{"compound": "IrSr₃C₄", "space_group": "C2/m", "method": "r2SCAN", "imaginary part of the interband dielectric function at 0.5 eV": 8.6, "imaginary part of the interband dielectric function at 0.75 eV": 8.7, "imaginary part of the interband dielectric function at 1 eV": 2.0, "imaginary part of the interband dielectric function at 1.25 eV": 1.8, "imaginary part of the interband dielectric function at 1.5 eV": 3.1, "imaginary part of the interband dielectric function at 2 eV": 8.0}
{"compound": "Cu5Zn", "space_group": "P-62m", "method": "r2SCAN", "unscreened Drude plasma frequency ħω_p [eV]": 8.66, "smallest eigenvalue of the unscreened plasma frequency tensor [eV]": 8.49, "position of the lowest plasmon resonance [eV]": 12.92, "−Re(ε)/Im(ε) at a wavelength of 633 nm": 1.7, "solar absorptance of an opaque sample [%]": 20, "visible light transmittance of a 10 nm film [%]": 33}